At the LDA+SOC level, tetragonal Sr2Cu2CoO2Se2 [#139] shows a net magnetization of 0.21 μB per atom.

According to DFT (r2SCAN), a hexagonal MnMoP2(11-20) slab [#194] (6.4 Å thin film) (remark: doubtful: the cell isn't fully relaxed) has a net magnetization of 0.75 μB per atom.

At the DFT (r2SCAN) level, MoRu4Co [P-6m2] shows a net magnetization of 0.30 μB per atom.

At the DFT-PBEsol level, monoclinic Nb3VAs4Te4 [#5] shows a net magnetization of 0.09 μB per atom.